Simulation summary

[r²SCAN+rVV10] bare TiN(100) surface, reaction InMe3 → InMe2* + Me* (dissociative adsorption), 1.16 nm² cell (remark: a structure isn't fully relaxed): Bader charge of reacting In (TS) = 1.01 e, Bader charge of reacting C (TS) = -0.47 e